Calculated properties

Zr2HfN3(10-10) slab in P-3m1, 5.6 Å thick
functional: PBE
work function: 3.8 eV